First-principles data

We ran r2SCAN meta-GGA on a monoclinic NbHf5C6(131) slab in C2/m, monoclinic and found that its surface energy is 1.77 J/m².
When a monoclinic Hf3Rb4S14(10-1) slab in C2/c, monoclinic is calculated with r2SCAN+rVV10, the surface energy is 0.26 J/m².
We ran r2SCAN meta-GGA on a hexagonal PtMn3(10-12) slab in P63/mmc, hexagonal and found that its surface energy is 1.74 J/m².
When a tetragonal SnCa2Ge2(110) slab in P4/mbm, tetragonal is calculated with r2SCAN meta-GGA, the surface energy is 0.65 J/m².